Simulation summary

With WC, we obtain for Ba2LaNbO6 (R-3, No. 148) a formation enthalpy of -3.2 eV per atom.
Calculations on TiPt2Se6 (P-3m1, No. 164) (4 GPa) with r²SCAN+D3(BJ) (remark: without LO-TO splitting) yield an ω_max(Γ) of 309 1/cm.
With HSE06, we obtain for Fr2YInI6 (Fm-3m, No. 225) a formation enthalpy of -1.5 eV per atom.
With WC, we obtain for CuPd2In (Fm-3m) an average DOS within approximately ±0.2 eV of the Fermi level of 0.410 states/eV per atom and a mean Fermi velocity ⟨v_F⟩ of 7.991 10⁵ m/s.
Calculations on In6P3SbAs2 (C2/m, No. 12) with r2SCAN yield an average DOS within approximately ±0.4 eV of the Fermi level of 0.437 states/eV per atom, an arithmetic mean of the Voigt and Reuss shear moduli of 32.01 GPa, a VRH Young's modulus of 83.78 GPa, a highest Γ-point phonon frequency of the simulation cell of 264.5 1/cm, a ν_VRH of 0.309 and a v_L (polycrystal) of 4.246 km s⁻¹.
With PBEsol, we obtain for Na3Br2Cl (Cmcm, No. 63) a min. optical phonon freq. at Γ (imag. as negative) of 72.93 1/cm, a mean electronic dielectric constant ε_∞ of 2.817 and a zero-frequency electronic refractive index (directional average) of 1.679.
Calculations on CaMnBr4Cl2 (C2) with rVV10 yield a cell volume per atom of 28 Å3/atom.
Calculations on MnCo5Sb (P4/mmm, No. 123) with MACE-MPA-0 (machine-learned potential) (remark: without LO-TO splitting) yield an ω_max(Γ) of 211 1/cm.
With PBEsol, we obtain for Gd3GaO (P-4m2, No. 115) (lattice fixed to that of Gd3AlO) (remark: doubtful) an average DOS within approximately ±0.4 eV of the Fermi level of 1.264 states/eV per atom.
With PBEsol, we obtain for Rh10SnPb (C2/m, No. 12) (uniaxial strain ∥ [100]: +1%) an average DOS within approximately ±0.4 eV of the Fermi level of 1.239 states/eV per atom, an E_strain of 1.039 meV atom⁻¹ and a uniaxial normal stress (compression negative) of 2.120 GPa.
Calculations on cadmoselite (CdSe) with GW (G0W0 from PBEsol) yield a calculated band gap of 1.2 eV. In experiments on CdSe (P63mc), the band gap is 1.7 eV (300 K).
Calculations on TiTa2B4 (Immm, No. 71) with PET-OMAD-S (machine-learned potential) yield a bulk modulus of 255 GPa.